First-principles data

a-InGaZnO<sub>4</sub>, Zn atom (bonded to 4 O; to 5 O without the defect; 2.30 Å from the defect) at interstitial H (charge +1; as a hydroxyl; nearest metals Zn at 2.3 Å, Zn at 2.4 Å, Zn at 2.5 Å, In at 2.5 Å and In at 2.7 Å) / r2SCAN meta-GGA (remark: such values missed their lab check; a learned potential made the glass) / quadrupole coupling C_Q of ⁶⁷Zn -21.0 MHz / field-gradient asymmetry η 0.77